At the SCAN level, InCa in Pm-3m shows a density of states within about 0.2 eV of the Fermi energy of 0.445 states/eV per atom and a mean carrier speed at the Fermi energy of 9.640 10⁵ m/s.

According to WC, rhombohedral dibismuth tritelluride (remark: doubtful: it includes the strain energy of another functional's geometry) has a ΔH$_{f}$ of 0.01 eV/atom. Experiment gives Bi2Te3 (R-3m) a formation enthalpy of -77.4 kJ/mol (298 K).

At the PET-MAD-S 1.6 (machine-learned potential) level, AgYSi in P-62m shows an elastic tensor component C$_{44}$ of 62.37 GPa, a Hill-averaged Poisson ratio of 0.244, a polycrystalline P-wave velocity of 4.981 km/s, a transverse wave speed c$_{T}$ in a polycrystalline solid of 2.898 km/s and a θ$_{D}$ from the mean sound velocity of 352.3 K.

At the WC level, NiCoFe$_{2}$ in P4/mmm shows a density of states within about 0.4 eV of the Fermi energy of 1.024 states/eV per atom, a spin polarization ratio near the Fermi energy of -69.38 % and a maximum atom-resolved spin moment of 2.766 Bohr magnetons.